{"formula": "single Cu adatom at an Ti-substituted A-type step of Cu(111), with every second edge atom replaced by Ti", "xc": "transition-state theory on RPBE with PBEsol's prefactor", "remark": "the same calculation in r2SCAN+rVV10 missed its lab check on barriers; the added element's arrangement is assumed", "periphery-diffusion hopping rate per path along the foot of the step at 25 °C [s⁻¹]": 1.1e+07, "periphery-diffusion hopping rate per path along the foot of the step at 100 °C [s⁻¹]": 1.4e+08, "periphery-diffusion hopping rate per path along the foot of the step at 250 °C [s⁻¹]": 2.5e+09, "periphery-diffusion hopping rate per path along the foot of the step at 400 °C [s⁻¹]": 1.3e+10}